Computed values

hydroxylated (101) face of α-cristobalite SiO2 with 4.9 OH nm⁻² present as single silanols, band of the Si-O stretch of OH bonded to Si (mixed with the motion of the slab's own bonds; bend of OH bonded to Si; 7 modes per cell) at the reacting site after the step O-H* + RuCpEt(CO)2 → O-Ru(C5H5)(CO)2* + C2H6, 1.6 nm² cell by rev-vdW-DF2 (remark: the product may have lower forms) -> mean length of the stretching bonds 1.643 Å